DFT results

Calculations on LaYAu [P4/nmm] with r²SCAN yield an elastic constant (C11) of 81.9 GPa, an elastic constant (C12) of 30.1 GPa, an elastic constant (C13) of 48.0 GPa, an elastic constant (C33) of 110 GPa, an elastic constant (C44) of 9.4 GPa and an elastic constant (C66) of 25.3 GPa.

With r2SCAN+rVV10, we obtain for the praseodymium cobalt bromide Pr6CoBr10 [P-1] an elastic constant (C45) of 3.4 GPa, an elastic constant (C46) of -0.4 GPa and an elastic constant (C56) of -0.6 GPa.

With r²SCAN, we obtain for ordered Ti2Te2.5S0.5 [C2/m] an elastic constant (C44) of 35.6 GPa, an elastic constant (C55) of 31.7 GPa, an elastic constant (C66) of 37.5 GPa, an elastic constant (C15) of 3.6 GPa, an elastic constant (C25) of -7.0 GPa and an elastic constant (C35) of -8.4 GPa.

With r²SCAN, we obtain for BaTiGe2O7 [C2] an elastic constant (C46) of 10.1 GPa.